DFT results

With r2SCAN ΔSCF on r2SCAN+rVV10 geometries, we obtain for a surface Ga atom (bonded to 5 O; 2.7 Å below the adsorbate-free surface's top heavy atom) beside intact adsorbed AlCl3 on amorphous InGaZnO4 bearing 6.9 OH groups per square nanometer (coverage 0.86 per nm²) (remark: its lab check passed, but had no case like this; one small patch, and a learned potential made the glass; the surface is metastable, as it has a lower form; its calibration, in a metal, may not carry over; a bond of the surface opens) a core-level Ga 2p3/2 binding energy (from the vacuum level of the adsorbate-free surface, calibrated to one measured line) of 1122.28 eV.